formula, case, method, remark, gallium 4p content of the orbital containing the added electron in the fragmented negative ion [%], gallium 4s content of the orbital containing the added electron in the fragmented negative ion [%], hydrogen 1s content of the orbital containing the added electron in the fragmented negative ion [%], spatial extent (rms radius) of the excess-electron orbital in the fragmented anion [angstrom]
gaseous GaH3(SMe2), name: (dimethyl sulfide)trihydridogallium, ωB97M-V//ωB97X-D3(BJ), the ion is at best metastable, 80, 9, 7, 2.2